SrMg8Zn4 in I4/mmm, neutral Sr vacancy, supercell size: 52 atoms by DFT-r2SCAN => mean radial displacement of the defect's first coordination shell (positive outward) -0.015 Å, maximum displacement of a host atom from its unrelaxed position 0.241 Å
HfSnS4 in P-3m1, neutral S vacancy (site 2 of 4), supercell size: 36 atoms by r2SCAN+D3(BJ) => mean radial displacement of the defect's first coordination shell (positive outward) 0.319 Å, maximum displacement of a host atom from its unrelaxed position 0.344 Å
PtPd9Zn2 in P4/mmm, neutral Pd vacancy (site 3 of 4), supercell size: 48 atoms by DFT-r2SCAN => mean radial displacement of the defect's first coordination shell (positive outward) -0.055 Å, maximum displacement of a host atom from its unrelaxed position 0.088 Å
HgPbO3 in R-3, neutral Pb vacancy, 40-atom cell by DFT-r2SCAN => mean radial displacement of the defect's first coordination shell (positive outward) 0.142 Å, maximum displacement of a host atom from its unrelaxed position 0.537 Å
InAl3N4 in Pm, neutral N vacancy (site 3 of 8), supercell size: 32 atoms by DFT-r2SCAN (remark: doubtful: the result may have an error that comes from the set-up or the analysis) => mean radial displacement of the defect's first coordination shell (positive outward) 0.095 Å
Sn2Ge6Se7Te in Pm, neutral Ge vacancy (site 6 of 6), supercell size: 32 atoms by r2SCAN+rVV10 => mean radial displacement of the defect's first coordination shell (positive outward) 0.167 Å, maximum displacement of a host atom from its unrelaxed position 0.871 Å
VCrMnSi in F-43m, neutral Cr vacancy, supercell size: 32 atoms by DFT-PBEsol => mean radial displacement of the defect's first coordination shell (positive outward) -0.084 Å, maximum displacement of a host atom from its unrelaxed position 0.095 Å
Ta13Nb3 in Amm2, neutral Ta vacancy (site 3 of 7), supercell size: 32 atoms by DFT-r2SCAN => mean radial displacement of the defect's first coordination shell (positive outward) -0.165 Å, maximum displacement of a host atom from its unrelaxed position 0.178 Å